crystal & symmetry & case & method & result & experiment \\
\hline
β-Si$_{3}$N$_{4}$ & - & neutral missing N atom (VN) (site 2 of 2), 28-atom supercell & PBE0 & calculated widest gap near the Fermi level 3.062 eV; calculated gap between filled and empty levels 0.000 eV; net spin moment of the cell 1 μB; largest spin moment on one atom 0.109 μB & undoped Si3N4 (γ, spinel, Fd-3m): band gap = 5.05 eV (direct) \\
HfZrO4 & Pc & - & GGA-PBE & calculated widest gap near the Fermi level 3.815 eV; calculated gap between filled and empty levels 3.815 eV & - \\
In$_{3}$AlGa$_{2}$S$_{3}$Se$_{3}$ & - & Bi at the Se position (BiSe) in a sheet, site fraction 1/9 & GGA-PBE & calculated widest gap near the Fermi level 0.588 eV; calculated gap between filled and empty levels 0.000 eV & - \\
ZrAsBr & - & S at the Br position (SBr) in a sheet, site fraction 1/12 & LDA & calculated widest gap near the Fermi level 1.276 eV; calculated gap between filled and empty levels 0.000 eV & - \\
CdZn2S2Se & P3m1 & Al substituting for Cd, 1 in 4 & GGA-PBE & calculated widest gap near the Fermi level 1.165 eV; calculated gap between filled and empty levels 0.000 eV & - \\
Sc$_{2}$InN$_{3}$ & P$\bar{3}$m1, #164 & - & PW91 & calculated widest gap near the Fermi level 1.025 eV; calculated gap between filled and empty levels 1.025 eV & - \\
K$_{4}$AgAuSb$_{2}$ & C2/m, #12 & - & GGA-PBE & calculated widest gap near the Fermi level 1.070 eV; calculated gap between filled and empty levels 1.070 eV & - \\
ordered ZnS$_{0.5}$Te$_{0.5}$ & P3m1, #156 & neutral Te on the S site (TeS), 36-atom supercell & PBE0@PBE & calculated widest gap near the Fermi level 2.119 eV; calculated gap between filled and empty levels 2.119 eV & undoped ZnS0.5Te0.5 (alloy): band gap = 2.36 eV \\